Calculated properties

formula	space group	method	shear modulus [GPa]	Young's modulus [GPa]	observed
V3GaSi5	P3_121	r²SCAN	147	346	-
WMo2C2O2	R-3m	r²SCAN	55	140	-
Ag4Hg4V3O12(AsO4)	P2	r²SCAN	13	35	-
metatelluric acid (H2TeO4)	P2_1/c	r2SCAN+D4	38	92	-
Sr2Bi	I4/mmm	r²SCAN	20	49	-
ScSeS	P-1	r²SCAN	33	82	-
Ba4Mg3AsO	I4/mcm	r2SCAN+rVV10	10	27	-
Sc2Hf2Zr3NbN8	Cmmm	DFT-LDA	176	439	-
AgMgPS4	Pna2_1	r²SCAN	16	43	-
CaZnMn2N4	R3m	r²SCAN	106	269	-
Cd9Te7Se2	F-43m	r2SCAN+rVV10	13	35	-
VReSi4	Cmmm	r²SCAN	195	453	-
Y7BeIr16O48	P31m	r²SCAN	54	144	-
niobium-tin (Nb3Sn)	P4/mmm	r²SCAN	39	108	Nb3Sn (phase not stated): Young's modulus = 130 GPa (polycrystal, 4.2 K, filaments in bronze-matrix conductor, separated from composite curve, composite stress-strain curve)
Y7As3Se6	C2/m	r²SCAN	32	82	-
Ni11Mn2O13	P-1	r2SCAN+U	100	258	-
ordered Ba0.2Ca0.8Te	R-3m	r2SCAN+rVV10	25	61	-
Sr2PdBON	P4/nmm	r2SCAN+rVV10	60	152	-
Y4Hf6Ga2N5	C2/m	GGA-PBEsol	98	241	-
HfWMoC2N2H2	P3m1	r2SCAN+rVV10	100	242	-
TaNbO5	Cm	r2SCAN+rVV10	60	162	-
CoRhGe2	C2/m	r²SCAN	91	230	-
Co2As2TeSe	P21	r2SCAN+rVV10	100	237	-
Ag2CuAl2V3O12	C2/c	r2SCAN+rVV10	39	105	-